First-principles data

[r2SCAN+rVV10] (010) Al(OH)2Br·2H2O surface [C2/c], outermost layer 2 H, subsurface 2 O, from the bulk band edges: electron affinity = 1.5 eV
[HSE06] barium metasilicate (BaSiO3) [C2/c], (10-1)-oriented surface, outermost layer O, subsurface Ba, from the bulk band edges: electron affinity = 1.1 eV
[HSE06] HgBeS2 [I-42d], (101) surface, ending in half a plane of S over Hg, from the bulk band edges: electron affinity = 4.4 eV
[HSE06] (100) Sr3Cu3P4O16 surface [C2/c], outermost layer Cu, subsurface O, from the bulk band edges: electron affinity = 3.9 eV